trigonal ScInPbCl6 [P312, #149] (ε_[0001] = +1%, uniaxial) was studied in DFT-HSE06, where its computed minimum direct band gap equals 4.456 eV. Within DFT-r2SCAN, monoclinic BaGe3Te4 [Pm, #6] (ε_biax = +0.75% in the (100) plane) is found to have a lattice parameter along the a axis of 4.641 Å, a lattice parameter b of 4.349 Å, a c-axis lattice parameter of 13.04 Å, a mass per unit volume of 5.494 g/cm^3, a mean nearest-neighbour distance of 2.826 Å and a minimum first-shell coordination distance d_min of Ba of 3.407 Å. Within DFT-PBEsol, GeSiO4 [C2] is found to have a V/N of 15.6 Å³ per atom. Within DFT-PBEsol, anosovite-type Ta3N5 (ε_[100] = -1.5%, uniaxial) is found to have an E_strained − E_unstrained of 2.435 meV/atom and a uniaxial tensile stress (negative in compression) of -3.965 GPa.